First-principles data

With r²SCAN, we obtain for AlGaNAs (Pmc21) a formation energy of -0.58 eV per atom. Calculations on AgYLaSr (P4mm, no. 99) with r²SCAN yield a formation energy of -0.09 eV per atom. With r2SCAN+SOC, we obtain for CuLa$_2$CaSr (P4/mmm, no. 123) a formation energy of 0.08 eV per atom. With HSE06, we obtain for MgNi$_2$La (R$\bar{3}$m, no. 166) a formation energy of -0.24 eV per atom. Calculations on ZnY$_3$Mg$_3$Si$_2$ (P$\bar{6}$2m, no. 189) with LDA (remark: doubtful: it includes the strain energy of another functional's geometry) yield a formation energy of -0.55 eV per atom. With HSE06, we obtain for TiAgAl2 (P4mm) (remark: doubtful: it includes the strain energy of another functional's geometry) a formation energy of -0.10 eV per atom. With r2SCAN+rVV10, we obtain for Sc2Ti2BiSb (I4mm) a formation energy of -0.67 eV per atom. Calculations on MoW$_2$Nb$_2$Ta (Amm2, no. 38) with GAM yield a formation energy of -0.05 eV per atom.